Relaxed structures from a DFT study of Cl on C's site at the Si core of the basal 90° Shockley partial in SiC (P63mc)

They can include metastable forms and reference structures, such as a clean host or a free molecule. Learned potentials proposed many of the starting structures, and made any amorphous part.

The defect in the dipole's cell (C447ClSi448, charge +1), relaxed in r2SCAN:
896
Lattice="19.5527 -20.1928 -1.5565 17.7566 20.1928 1.5522 0 0 12.3107" pbc="T T T"
Si 8.976 -2.387 -0.185
C 8.89 -5.504 -0.063
C 30.291 -5.282 -0.071
C 17.588 -17.955 -0.013
Si 19.383 -17.335 -0.009
C 19.459 -15.445 -0.01
Si 15.944 -14.787 -0.011
Si 21.249 -14.821 -0.011
C 15.97 -12.901 -0.011
C 21.284 -12.92 -0.013
Si 14.206 -12.268 -0.011
Si 19.515 -12.284 -0.012
Si 24.854 -12.315 -0.021
C 14.204 -10.398 -0.012
C 19.519 -10.394 -0.011
C 24.862 -10.405 -0.016
Si 12.428 -9.786 -0.014
Si 17.742 -9.763 -0.011
Si 23.084 -9.759 -0.012
Si 28.425 -9.788 -0.025
C 12.41 -7.915 -0.019
C 17.717 -7.871 -0.01
C 28.417 -7.885 -0.04
C 23.071 -7.846 -0.01
Si 8.882 -7.352 -0.035
Si 14.169 -7.28 -0.012
Si 19.486 -7.242 -0.009
Si 24.859 -7.213 -0.001
Si 30.202 -7.231 0.035
C 14.127 -5.405 -0.009
C 19.43 -5.351 -0.008
C 24.812 -5.288 -0.006
Si 10.644 -4.887 -0.019
Si 5.412 -4.812 -0.021
Si 15.87 -4.747 -0.007
Si 21.192 -4.709 -0.009
Si 32.081 -4.703 -0.025
Si 26.594 -4.639 0.039
C 10.653 -3.057 -0.009
C 5.495 -2.927 -0.019
C 15.77 -2.857 0
C 21.075 -2.811 -0.013
C 32.205 -2.77 -0.029
Si 13.985 -2.254 0.003
Si 3.797 -2.238 0.011
Si 19.254 -2.197 -0.006
Si 24.576 -2.109 -0.001
C 13.783 -0.367 0.027
C 19.049 -0.312 -0.003
C 36.021 -0.298 -0.006
C 26.526 -2.667 0.076
C 4.06 -0.346 0.071
Si 5.938 0.243 0.123
Si 11.989 0.228 0.07
Si 27.165 0.561 0.354
Si 9.407 0.203 1.201
C 8.074 -3.029 1.362
Si 25.055 0.529 1.406
C 8.969 2.092 1.413
C 20.238 -17.977 1.533
C 22.122 -15.465 1.529
C 16.81 -15.424 1.528
Si 23.924 -14.852 1.522
Si 18.591 -14.801 1.527
C 13.325 -12.878 1.528
C 18.624 -12.908 1.527
C 23.954 -12.942 1.521
Si 16.858 -12.276 1.527
Si 22.181 -12.295 1.526
C 11.548 -10.408 1.526
C 16.859 -10.395 1.527
C 22.189 -10.395 1.527
C 27.535 -10.424 1.523
Si 9.771 -9.804 1.524
Si 15.084 -9.772 1.527
Si 20.408 -9.762 1.528
Si 25.756 -9.762 1.525
C 9.764 -7.942 1.511
C 15.061 -7.891 1.526
C 20.387 -7.862 1.53
C 25.758 -7.851 1.53
Si 11.528 -7.323 1.526
Si 16.821 -7.255 1.529
Si 22.163 -7.231 1.53
Si 27.593 -7.222 1.535
C 6.258 -5.456 1.515
C 11.508 -5.463 1.529
C 16.768 -5.37 1.532
Si 29.347 -5.423 1.533
C 22.109 -5.332 1.532
Si 8.03 -4.877 1.457
Si 13.24 -4.786 1.529
Si 18.52 -4.726 1.532
Si 23.879 -4.686 1.535
C 2.895 -2.871 1.541
C 13.166 -2.896 1.541
C 18.406 -2.833 1.534
C 23.756 -2.782 1.537
Cl 29.493 -2.785 1.526
Si 6.377 -2.358 1.526
Si 11.395 -2.311 1.526
Si 16.603 -2.216 1.541
Si 21.913 -2.175 1.533
Si 33.153 -2.142 1.526
C 21.683 -0.291 1.53
C 33.373 -0.256 1.502
Si 19.881 0.331 1.54
Si 29.939 0.39 1.525
Si 35.186 0.351 1.525
C 14.381 2.176 1.549
C 19.72 2.222 1.541
Si 5.187 2.796 1.544
Si 10.753 2.755 1.515
Si 16.15 2.821 1.545
Si 21.46 2.87 1.54
Si 31.867 2.905 1.544
C 5.25 4.695 1.535
C 10.688 4.655 1.53
C 16.067 4.71 1.541
C 21.394 4.751 1.545
C 31.921 4.784 1.543
Si 7.058 5.303 1.508
Si 12.469 5.311 1.538
Si 17.835 5.356 1.542
Si 28.424 5.466 1.548
C 7.076 7.222 1.525
C 12.445 7.219 1.54
C 17.799 7.25 1.542
C 23.117 7.284 1.547
C 28.425 7.326 1.543
Si 10.655 7.845 1.537
Si 16.012 7.868 1.543
Si 21.339 7.889 1.544
Si 26.649 7.921 1.548
C 10.657 9.758 1.54
C 16.009 9.763 1.543
C 21.329 9.766 1.542
C 26.643 9.778 1.538
Si 14.229 10.396 1.545
Si 19.557 10.396 1.543
Si 24.866 10.385 1.54
C 14.256 12.308 1.545
C 19.573 12.287 1.544
C 24.866 12.251 1.535
Si 16.042 12.926 1.545
Si 21.348 12.899 1.542
C 21.392 14.78 1.543
Si 17.898 15.448 1.55
C 27.469 -5.283 1.551
Si 27.281 -1.93 1.616
C 11.155 -0.422 1.592
C 1.352 -0.315 1.551
C 16.388 -0.331 1.558
Si 3.161 0.304 1.568
Si 14.566 0.284 1.583
C 3.357 2.194 1.551
C 30.086 2.276 1.559
C 24.912 2.382 1.551
Si 26.657 3.003 1.605
C 26.663 4.851 1.574
Si 23.142 5.408 1.551
C 16.1 14.826 1.55
C 18.015 17.347 1.556
Si 16.276 17.999 1.551
C 28.153 -0.247 1.734
C 6.749 -0.524 1.758
C 8.279 -0.528 2.472
Si 8.81 -2.358 2.905
Si 8.882 -7.338 3.045
Si 30.203 -7.232 3.023
C 8.879 -5.48 3.02
Si 10.617 -4.831 3.049
C 24.391 -0.236 3.008
C 30.848 -0.203 3.043
Si 7.945 2.717 2.971
C 7.955 4.637 3.026
C 17.582 -17.957 3.067
Si 19.378 -17.335 3.07
C 19.456 -15.444 3.067
Si 15.954 -14.772 3.068
Si 21.246 -14.82 3.066
C 15.977 -12.892 3.067
C 21.283 -12.919 3.065
Si 14.209 -12.27 3.068
Si 19.513 -12.285 3.067
Si 24.856 -12.317 3.059
C 14.206 -10.401 3.066
C 19.519 -10.394 3.067
C 24.864 -10.406 3.066
Si 12.431 -9.79 3.064
Si 17.741 -9.764 3.067
Si 23.084 -9.76 3.066
Si 28.425 -9.787 3.074
C 12.416 -7.925 3.059
C 17.716 -7.873 3.068
C 28.417 -7.884 3.107
C 23.071 -7.847 3.069
Si 14.171 -7.281 3.063
Si 19.485 -7.243 3.069
Si 24.858 -7.215 3.062
C 14.13 -5.406 3.064
C 19.428 -5.352 3.071
C 24.812 -5.293 3.075
C 30.293 -5.283 3.134
Si 5.412 -4.818 3.064
Si 15.87 -4.745 3.071
Si 21.189 -4.712 3.071
Si 32.088 -4.71 3.086
Si 26.593 -4.643 3.071
C 5.5 -2.941 3.072
C 10.575 -2.937 3.056
C 15.767 -2.853 3.078
C 21.069 -2.816 3.073
C 32.226 -2.791 3.088
C 26.521 -2.674 3.108
Si 3.792 -2.248 3.08
Si 13.976 -2.247 3.085
Si 19.251 -2.199 3.075
Si 24.608 -2.116 3.064
C 13.697 -0.367 3.14
C 3.978 -0.35 3.11
C 19.04 -0.315 3.073
C 36.011 -0.296 3.076
Si 5.771 0.24 3.146
Si 0.518 0.326 3.094
Si 17.239 0.312 3.086
Si 22.531 0.366 3.052
Si 32.606 0.398 3.061
C 6.071 2.129 3.067
C 11.662 2.118 3.086
C 17.067 2.204 3.082
C 22.349 2.25 3.081
C 32.721 2.274 3.08
C 27.527 2.384 3.148
Si 2.495 2.833 3.093
Si 13.452 2.781 3.089
Si 18.819 2.845 3.079
Si 24.063 2.933 3.102
Si 34.501 2.886 3.078
Si 29.277 3.011 3.093
C 13.378 4.678 3.08
C 18.739 4.731 3.08
C 24.029 4.801 3.099
C 29.301 4.855 3.081
Si 9.76 5.274 3.064
Si 15.157 5.331 3.082
Si 20.496 5.376 3.082
Si 31.072 5.446 3.082
Si 25.778 5.451 3.108
C 9.758 7.199 3.075
C 15.126 7.231 3.081
C 20.462 7.263 3.082
C 25.768 7.313 3.091
Si 13.337 7.848 3.081
Si 7.977 7.854 3.069
Si 18.681 7.879 3.081
Si 23.991 7.907 3.086
Si 29.31 7.925 3.082
C 13.341 9.746 3.083
C 18.673 9.765 3.082
C 23.983 9.771 3.08
Si 11.564 10.394 3.081
Si 16.898 10.398 3.082
Si 22.21 10.392 3.081
C 11.608 12.291 3.085
C 16.921 12.298 3.084
C 22.217 12.271 3.08
Si 13.368 12.935 3.084
Si 18.701 12.917 3.084
Si 23.991 12.869 3.073
C 18.757 14.808 3.086
C 13.407 14.862 3.085
Si 20.544 15.427 3.084
Si 15.225 15.466 3.087
C 15.339 17.373 3.088
Si 18.923 17.981 3.095
Si 11.819 0.219 3.187
Si 30.601 -1.991 3.35
Si 27.876 0.586 3.459
Si 8.342 0.212 4.293
C 8.06 -3.008 4.495
Si 29.969 0.584 4.499
C 8.797 2.079 4.502
C 20.236 -17.976 4.608
C 22.121 -15.464 4.604
C 16.807 -15.429 4.606
Si 23.923 -14.851 4.597
Si 18.589 -14.804 4.607
C 13.322 -12.883 4.607
C 18.623 -12.91 4.606
C 23.953 -12.941 4.598
Si 16.859 -12.275 4.607
Si 22.18 -12.295 4.603
C 11.549 -10.407 4.603
C 16.858 -10.394 4.607
C 22.189 -10.395 4.605
C 27.533 -10.432 4.607
Si 9.772 -9.805 4.598
Si 15.084 -9.77 4.605
Si 20.408 -9.761 4.606
Si 25.76 -9.763 4.604
C 9.765 -7.944 4.584
C 15.06 -7.889 4.604
C 20.388 -7.86 4.608
C 25.754 -7.832 4.611
Si 11.527 -7.32 4.589
Si 16.82 -7.255 4.607
Si 22.165 -7.227 4.607
Si 27.54 -7.199 4.613
C 6.259 -5.462 4.597
C 11.506 -5.458 4.582
C 16.767 -5.37 4.609
C 22.114 -5.327 4.611
C 27.534 -5.23 4.618
Si 8.022 -4.868 4.556
Si 13.246 -4.797 4.603
Si 18.52 -4.727 4.611
Si 23.888 -4.68 4.612
Si 29.354 -4.62 4.607
C 2.898 -2.865 4.621
C 13.18 -2.918 4.613
C 18.405 -2.834 4.614
C 23.784 -2.771 4.613
C 29.349 -2.611 4.613
Si 11.414 -2.364 4.626
Si 6.381 -2.299 4.608
Si 16.605 -2.216 4.617
Si 21.925 -2.173 4.609
Si 33.182 -2.166 4.636
C 1.367 -0.316 4.641
C 16.401 -0.331 4.624
C 21.683 -0.292 4.582
C 33.379 -0.272 4.613
Si 14.591 0.287 4.64
Si 19.88 0.33 4.603
Si 35.182 0.348 4.621
Si 25.104 0.398 4.603
C 3.372 2.188 4.635
C 14.397 2.179 4.623
C 19.716 2.221 4.617
C 24.955 2.289 4.632
C 30.143 2.415 4.627
Si 10.684 2.682 4.598
Si 5.207 2.781 4.628
Si 16.158 2.824 4.621
Si 21.455 2.869 4.618
Si 31.9 2.955 4.623
C 10.655 4.615 4.61
C 5.257 4.684 4.616
C 16.072 4.712 4.62
C 21.391 4.752 4.621
C 26.662 4.838 4.649
C 31.943 4.819 4.62
Si 7.065 5.29 4.588
Si 12.452 5.291 4.616
Si 17.838 5.357 4.62
Si 23.136 5.419 4.627
Si 28.424 5.456 4.631
C 7.079 7.214 4.605
C 12.437 7.208 4.618
C 17.8 7.251 4.621
C 23.114 7.291 4.624
C 28.425 7.32 4.622
Si 10.652 7.846 4.615
Si 16.013 7.868 4.62
Si 21.337 7.892 4.622
Si 26.649 7.92 4.626
C 10.657 9.759 4.62
C 16.009 9.764 4.621
C 21.327 9.768 4.62
C 26.643 9.776 4.616
Si 14.229 10.398 4.619
Si 19.556 10.397 4.621
Si 24.867 10.387 4.617
C 14.256 12.311 4.623
C 19.572 12.287 4.622
C 24.867 12.255 4.612
Si 16.042 12.927 4.624
Si 21.347 12.898 4.62
C 16.099 14.827 4.623
C 21.391 14.779 4.621
Si 17.898 15.45 4.625
C 18.013 17.35 4.632
Si 16.272 17.999 4.63
Si 27.362 -2.034 4.69
C 6.597 -0.404 4.688
Si 3.189 0.299 4.667
Si 26.663 2.983 4.678
C 11.024 -0.535 4.836
C 26.888 -0.214 4.799
C 9.483 -0.556 5.513
Si 8.976 -2.387 5.97
C 17.585 -17.96 6.142
Si 19.38 -17.337 6.147
C 19.457 -15.446 6.145
Si 15.943 -14.787 6.145
Si 21.248 -14.822 6.144
C 15.97 -12.9 6.144
C 21.283 -12.92 6.143
Si 14.207 -12.267 6.144
Si 19.514 -12.285 6.144
Si 24.853 -12.314 6.136
C 14.204 -10.398 6.143
C 19.519 -10.394 6.144
C 24.862 -10.401 6.143
Si 12.428 -9.786 6.141
Si 17.742 -9.763 6.145
Si 23.083 -9.757 6.144
Si 28.431 -9.77 6.139
C 12.41 -7.915 6.136
C 17.717 -7.871 6.145
C 23.071 -7.844 6.147
C 28.439 -7.832 6.149
Si 8.882 -7.352 6.12
Si 14.169 -7.28 6.143
Si 19.485 -7.241 6.146
Si 24.854 -7.203 6.147
Si 30.236 -7.218 6.128
C 8.89 -5.504 6.092
C 14.127 -5.405 6.146
C 19.43 -5.351 6.149
C 30.261 -5.286 6.138
Si 10.644 -4.886 6.136
Si 5.412 -4.813 6.134
Si 15.87 -4.747 6.149
Si 21.192 -4.709 6.149
Si 32.085 -4.698 6.142
C 10.653 -3.057 6.146
C 5.495 -2.927 6.136
C 21.074 -2.811 6.149
C 32.174 -2.777 6.141
C 24.228 -0.258 6.104
C 30.65 -0.204 6.084
Si 22.479 0.354 6.13
Si 32.514 0.387 6.13
C 11.689 2.119 6.141
Si 7.956 2.72 6.09
C 7.959 4.64 6.126
Si 9.76 5.278 6.145
C 24.826 -5.284 6.153
Si 26.616 -4.622 6.185
C 15.77 -2.857 6.156
C 26.563 -2.678 6.248
Si 13.985 -2.254 6.158
Si 3.798 -2.238 6.166
Si 19.254 -2.197 6.152
Si 24.626 -2.113 6.172
Si 30.39 -2.099 6.162
C 13.783 -0.367 6.182
C 4.061 -0.346 6.226
C 19.049 -0.312 6.154
C 36.024 -0.3 6.152
Si 11.989 0.228 6.226
Si 0.514 0.326 6.168
Si 17.234 0.312 6.166
C 6.102 2.138 6.184
C 17.065 2.203 6.163
C 22.342 2.248 6.152
C 32.703 2.266 6.157
C 27.515 2.362 6.228
Si 2.492 2.836 6.167
Si 13.464 2.793 6.153
Si 18.819 2.843 6.159
Si 24.058 2.94 6.156
Si 34.491 2.878 6.159
Si 29.265 2.968 6.182
C 13.382 4.685 6.156
C 18.739 4.729 6.16
C 24.026 4.805 6.159
C 29.292 4.832 6.17
Si 15.159 5.337 6.156
Si 20.497 5.375 6.161
Si 25.778 5.45 6.181
Si 31.065 5.437 6.161
C 9.758 7.202 6.153
C 15.124 7.238 6.158
C 20.463 7.263 6.161
C 25.768 7.313 6.167
Si 7.975 7.85 6.151
Si 13.333 7.856 6.155
Si 18.681 7.879 6.16
Si 23.991 7.907 6.163
Si 29.31 7.927 6.159
C 13.335 9.76 6.157
C 18.672 9.765 6.16
C 23.983 9.771 6.157
Si 11.554 10.411 6.158
Si 16.898 10.398 6.16
Si 22.21 10.391 6.158
C 11.569 12.32 6.155
C 16.921 12.298 6.162
C 22.218 12.27 6.158
Si 13.359 12.937 6.16
Si 18.702 12.917 6.161
Si 23.991 12.866 6.152
C 13.426 14.849 6.17
C 18.757 14.809 6.163
Si 20.544 15.429 6.163
Si 15.235 15.457 6.168
C 15.361 17.362 6.173
Si 18.925 17.981 6.175
Si 5.938 0.243 6.278
Si 27.163 0.551 6.533
Si 9.407 0.203 7.357
C 8.074 -3.029 7.518
Si 8.031 -4.877 7.612
Si 25.07 0.54 7.56
C 8.969 2.092 7.568
C 20.238 -17.978 7.688
C 22.122 -15.466 7.684
C 16.809 -15.427 7.682
Si 23.923 -14.852 7.677
Si 18.59 -14.803 7.682
C 13.326 -12.876 7.683
C 18.623 -12.909 7.682
C 23.952 -12.941 7.677
Si 16.858 -12.276 7.682
Si 22.179 -12.295 7.681
C 11.548 -10.407 7.682
C 16.859 -10.395 7.682
C 22.189 -10.394 7.682
C 27.537 -10.412 7.678
Si 9.771 -9.804 7.679
Si 15.083 -9.772 7.682
Si 20.407 -9.761 7.683
Si 25.759 -9.758 7.68
C 9.764 -7.941 7.666
C 15.06 -7.891 7.681
C 20.387 -7.861 7.685
C 25.759 -7.831 7.685
Si 11.528 -7.323 7.681
Si 16.821 -7.255 7.684
Si 22.163 -7.227 7.685
Si 27.549 -7.194 7.69
C 6.258 -5.456 7.671
C 11.507 -5.463 7.684
C 16.767 -5.371 7.687
C 22.114 -5.329 7.687
C 27.554 -5.264 7.703
Si 13.239 -4.786 7.685
Si 18.519 -4.726 7.687
Si 23.888 -4.679 7.69
Si 29.384 -4.672 7.688
C 2.898 -2.872 7.697
C 13.166 -2.896 7.697
C 18.404 -2.833 7.69
C 23.77 -2.781 7.693
C 29.45 -2.76 7.686
Si 6.377 -2.359 7.681
Si 11.395 -2.311 7.681
Si 16.602 -2.216 7.697
Si 21.926 -2.174 7.689
Si 33.139 -2.169 7.681
C 11.155 -0.422 7.747
C 1.354 -0.316 7.706
C 16.387 -0.331 7.713
C 21.687 -0.292 7.686
C 33.373 -0.275 7.656
Si 3.162 0.303 7.723
Si 14.566 0.285 7.738
Si 19.884 0.33 7.695
Si 35.178 0.344 7.68
Si 29.928 0.415 7.679
C 3.358 2.194 7.706
C 14.381 2.177 7.705
C 19.722 2.221 7.697
C 30.084 2.301 7.714
C 24.909 2.39 7.707
Si 5.187 2.795 7.699
Si 10.753 2.755 7.67
Si 16.15 2.822 7.701
Si 21.462 2.869 7.695
Si 31.863 2.908 7.7
C 5.25 4.694 7.691
C 10.689 4.656 7.686
C 16.067 4.712 7.698
C 21.394 4.751 7.7
C 31.922 4.788 7.699
C 26.663 4.853 7.729
Si 7.058 5.302 7.665
Si 12.469 5.314 7.694
Si 17.835 5.356 7.698
Si 23.142 5.408 7.706
Si 28.423 5.471 7.704
C 7.075 7.221 7.685
C 12.443 7.224 7.696
C 17.798 7.251 7.698
C 23.118 7.284 7.702
C 28.424 7.33 7.698
Si 10.653 7.85 7.693
Si 16.011 7.87 7.698
Si 21.339 7.889 7.699
Si 26.648 7.922 7.703
C 10.656 9.767 7.697
C 16.007 9.765 7.699
C 21.329 9.766 7.698
C 26.642 9.779 7.694
Si 14.227 10.4 7.698
Si 19.557 10.396 7.698
Si 24.866 10.386 7.695
C 14.252 12.309 7.701
C 19.573 12.287 7.699
C 24.866 12.251 7.69
Si 16.041 12.925 7.701
Si 21.349 12.899 7.697
C 16.103 14.824 7.706
C 21.392 14.78 7.698
Si 17.9 15.447 7.705
C 18.018 17.346 7.712
Si 16.279 17.997 7.712
Si 27.654 -2.087 7.764
Si 26.657 3.004 7.756
C 6.749 -0.524 7.913
C 28.16 -0.232 7.891
C 8.279 -0.528 8.627
Si 8.81 -2.358 9.061
Si 7.945 2.716 9.127
C 17.582 -17.957 9.22
Si 19.378 -17.335 9.224
C 19.456 -15.444 9.222
Si 15.955 -14.772 9.222
Si 21.246 -14.82 9.221
C 15.977 -12.892 9.222
C 21.282 -12.919 9.22
Si 14.209 -12.27 9.224
Si 19.513 -12.284 9.221
Si 24.855 -12.315 9.212
C 14.206 -10.401 9.222
C 19.518 -10.394 9.222
C 24.864 -10.402 9.218
Si 12.431 -9.791 9.22
Si 17.741 -9.764 9.222
Si 23.083 -9.758 9.221
Si 28.431 -9.769 9.221
C 12.416 -7.925 9.215
C 17.716 -7.873 9.223
C 23.072 -7.845 9.223
C 28.439 -7.832 9.227
Si 8.882 -7.338 9.201
Si 14.171 -7.281 9.219
Si 19.485 -7.242 9.224
Si 24.855 -7.204 9.225
Si 30.237 -7.219 9.241
C 8.879 -5.48 9.175
C 14.13 -5.406 9.22
C 19.428 -5.352 9.226
C 24.829 -5.287 9.226
C 30.264 -5.287 9.235
Si 5.412 -4.818 9.22
Si 10.617 -4.831 9.204
Si 15.869 -4.745 9.226
Si 21.191 -4.71 9.224
Si 32.092 -4.705 9.23
Si 26.619 -4.625 9.235
C 5.501 -2.941 9.228
C 10.575 -2.937 9.211
C 15.766 -2.853 9.233
C 21.069 -2.816 9.224
C 32.195 -2.796 9.23
C 26.57 -2.682 9.238
Si 3.793 -2.248 9.236
Si 13.976 -2.247 9.24
Si 19.252 -2.199 9.228
Si 24.669 -2.117 9.199
Si 30.43 -2.101 9.183
C 19.04 -0.315 9.227
C 36.013 -0.299 9.229
C 24.405 -0.235 9.156
C 30.83 -0.236 9.163
Si 0.518 0.325 9.248
Si 17.24 0.312 9.24
Si 22.542 0.364 9.204
Si 32.579 0.376 9.202
C 6.072 2.129 9.222
C 11.662 2.118 9.241
C 17.068 2.204 9.237
C 22.351 2.249 9.236
C 32.715 2.265 9.231
Si 2.495 2.832 9.248
Si 13.452 2.782 9.245
Si 18.82 2.845 9.234
Si 34.495 2.88 9.231
Si 29.274 3.02 9.244
C 7.956 4.636 9.181
C 13.377 4.68 9.235
C 18.739 4.731 9.236
C 29.299 4.864 9.237
Si 9.759 5.275 9.22
Si 15.155 5.335 9.237
Si 20.496 5.376 9.237
Si 31.072 5.448 9.236
C 9.757 7.203 9.23
C 15.122 7.238 9.237
C 20.462 7.263 9.238
C 25.769 7.314 9.246
Si 7.977 7.857 9.225
Si 13.331 7.859 9.237
Si 18.681 7.879 9.237
Si 23.991 7.907 9.241
Si 29.31 7.926 9.238
C 13.331 9.766 9.238
C 18.672 9.766 9.237
C 23.983 9.771 9.235
Si 11.551 10.415 9.236
Si 16.898 10.398 9.238
Si 22.21 10.392 9.236
C 11.567 12.343 9.24
C 16.92 12.297 9.239
C 22.218 12.271 9.235
Si 13.366 12.944 9.239
Si 18.701 12.916 9.239
Si 23.991 12.869 9.229
C 18.759 14.807 9.242
C 13.416 14.854 9.24
Si 20.545 15.426 9.24
Si 15.229 15.463 9.242
C 15.341 17.368 9.243
Si 18.926 17.98 9.25
C 3.978 -0.35 9.265
C 13.697 -0.367 9.295
Si 5.772 0.24 9.301
Si 11.819 0.219 9.342
C 27.526 2.389 9.302
Si 24.063 2.936 9.255
C 24.029 4.804 9.256
Si 25.778 5.452 9.262
Si 27.87 0.582 9.589
Si 8.342 0.212 10.448
Si 29.971 0.582 10.598
C 27.532 -10.432 10.747
C 9.765 -7.944 10.739
Si 11.527 -7.321 10.745
C 11.506 -5.458 10.737
Si 8.022 -4.868 10.711
C 8.06 -3.008 10.651
C 23.79 -2.769 10.746
C 29.346 -2.613 10.745
Si 33.182 -2.165 10.736
C 21.685 -0.292 10.734
Si 25.104 0.398 10.75
C 8.798 2.079 10.658
Si 7.065 5.289 10.741
C 20.236 -17.975 10.762
C 22.121 -15.463 10.759
C 16.809 -15.426 10.761
Si 23.923 -14.851 10.751
Si 18.591 -14.802 10.762
C 13.322 -12.885 10.763
C 18.624 -12.909 10.761
C 23.953 -12.941 10.751
Si 16.859 -12.276 10.762
Si 22.18 -12.295 10.757
C 11.549 -10.407 10.759
C 16.858 -10.395 10.762
C 22.189 -10.394 10.759
Si 9.772 -9.805 10.754
Si 15.084 -9.771 10.76
Si 20.408 -9.76 10.761
Si 25.76 -9.763 10.758
C 15.06 -7.889 10.76
C 20.388 -7.86 10.762
C 25.754 -7.832 10.761
Si 16.821 -7.255 10.762
Si 22.166 -7.226 10.763
Si 27.541 -7.2 10.769
C 6.259 -5.462 10.752
C 16.767 -5.37 10.764
C 22.116 -5.326 10.762
C 27.535 -5.231 10.79
Si 13.246 -4.797 10.759
Si 18.52 -4.726 10.765
Si 23.89 -4.678 10.76
Si 29.354 -4.62 10.764
C 2.898 -2.865 10.777
C 13.18 -2.918 10.768
C 18.405 -2.834 10.768
Si 11.414 -2.364 10.781
Si 6.381 -2.299 10.764
Si 16.605 -2.216 10.772
Si 21.928 -2.172 10.754
Si 27.364 -2.035 10.819
C 6.597 -0.404 10.843
C 1.367 -0.316 10.796
C 16.401 -0.331 10.779
C 33.379 -0.271 10.756
Si 3.189 0.299 10.822
Si 14.591 0.287 10.795
Si 19.881 0.33 10.756
Si 35.182 0.348 10.768
C 3.372 2.188 10.79
C 14.397 2.179 10.778
C 19.716 2.221 10.772
C 24.955 2.29 10.788
C 30.144 2.413 10.772
Si 10.684 2.683 10.753
Si 5.207 2.781 10.783
Si 16.158 2.825 10.776
Si 21.455 2.869 10.772
Si 26.662 2.984 10.827
Si 31.9 2.956 10.768
C 10.656 4.616 10.765
C 5.257 4.684 10.77
C 16.071 4.714 10.774
C 21.391 4.752 10.776
C 26.661 4.839 10.805
C 31.943 4.819 10.773
Si 12.452 5.294 10.771
Si 17.837 5.358 10.775
Si 23.136 5.42 10.782
Si 28.424 5.456 10.787
C 7.077 7.213 10.756
C 12.435 7.213 10.773
C 17.799 7.252 10.775
C 23.114 7.292 10.78
C 28.425 7.32 10.78
Si 10.651 7.85 10.769
Si 16.012 7.87 10.775
Si 21.337 7.892 10.777
Si 26.649 7.92 10.782
C 10.656 9.768 10.773
C 16.007 9.765 10.776
C 21.327 9.768 10.775
C 26.643 9.776 10.771
Si 14.228 10.402 10.777
Si 19.556 10.397 10.776
Si 24.867 10.387 10.772
C 14.251 12.312 10.779
C 19.573 12.287 10.777
C 24.867 12.255 10.767
Si 16.041 12.926 10.778
Si 21.348 12.898 10.775
C 16.102 14.825 10.779
C 21.392 14.779 10.777
Si 17.9 15.449 10.78
C 18.017 17.349 10.786
Si 16.276 17.997 10.78
C 26.891 -0.213 10.949
C 11.024 -0.535 10.991
C 9.483 -0.556 11.668
Si 30.568 -1.984 11.992
C 30.676 -0.168 12.21
Si 7.956 2.72 12.245
C 24.221 -0.255 12.254
Si 0.513 0.327 12.322
Si 17.234 0.312 12.321
Si 22.471 0.357 12.283
Si 32.543 0.41 12.273
C 6.102 2.139 12.339
C 11.689 2.119 12.297
C 17.065 2.203 12.317
C 22.341 2.249 12.307
C 32.709 2.277 12.308
Si 2.493 2.836 12.322
Si 13.464 2.793 12.308
Si 18.819 2.843 12.314
Si 24.058 2.939 12.309
Si 34.498 2.884 12.312
Si 29.27 2.957 12.331
C 7.959 4.64 12.28
C 13.382 4.685 12.31
C 18.739 4.729 12.314
C 24.026 4.803 12.315
C 29.294 4.822 12.326
Si 9.76 5.278 12.299
Si 15.159 5.337 12.312
Si 20.496 5.375 12.315
Si 25.778 5.449 12.336
Si 31.065 5.434 12.315
C 9.758 7.202 12.306
C 15.124 7.238 12.313
C 20.462 7.263 12.316
C 25.768 7.312 12.323
Si 7.975 7.849 12.297
Si 13.333 7.856 12.311
Si 18.681 7.879 12.315
Si 23.991 7.907 12.318
Si 29.31 7.927 12.315
C 13.335 9.76 12.313
C 18.672 9.765 12.315
C 23.983 9.771 12.312
Si 11.554 10.411 12.314
Si 16.898 10.398 12.315
Si 22.21 10.391 12.314
C 11.569 12.321 12.326
C 16.921 12.298 12.317
C 22.218 12.27 12.313
Si 13.359 12.937 12.322
Si 18.702 12.917 12.316
Si 23.991 12.866 12.308
C 13.426 14.849 12.319
C 18.757 14.809 12.319
Si 20.544 15.429 12.318
Si 15.235 15.457 12.319
C 15.36 17.363 12.32
Si 18.925 17.981 12.33
C 27.513 2.364 12.384
